{"compound": "Sb2AsS2", "system": "neutral Sb vacancy (3-fold site) in a sheet, 30-atom cell, from the pure elements", "method": "GAM", "remark": "doubtful: it includes the strain energy of another functional's geometry", "E_form [eV]": 1.45}
{"compound": "Ag₅Au₃", "space_group": "#119", "method": "PBEsol", "mean atomic volume [Å³ per atom]": 16.7}
{"compound": "(100) Co₃Ni surface", "space_group": "#59", "system": "7.9 Å thick layer", "method": "rev-vdW-DF2", "remark": "doubtful: it includes the strain energy of another functional's geometry", "specific surface energy [J m-2]": 2.51}
{"compound": "N₃Ti₄", "space_group": "#65", "system": "titanium-site tungsten (5-fold site), 1 in every 16 substituted", "method": "PET-OMAD-S (machine-learned potential)", "ΔE_sub [eV]": 2.87}